DFT results

formula	space group	system	method	remark	result
orthorhombic Fe3Co2Ni	Cmmm	-	MACE-MPA-0 (machine-learned potential)	doubtful: it relaxed to a cell whose proportions differ from the given one's by over 8%	volume per atom 11.7 Å³/atom
monoclinic Ba2SrCdGe4Si	Cm	-	PBEsol	-	mean bond length at the Sr site for 6-fold coordination 3.317 Å; mean bond length at the Ba site for 6-fold coordination 3.348 Å
Pt3Se5S	-	two-dimensional (2D) nanosheet	HSE06	-	calculated band gap 2.14 eV
orthorhombic CoCuSi2	Pmc2_1	(010) slab, thickness t = 16.9 Å	PBEsol	-	mean nearest-neighbour distance 2.288 Å; distance between the top and bottom atomic planes of the slab 15.67 Å; shortest interatomic distance d_min 2.239 Å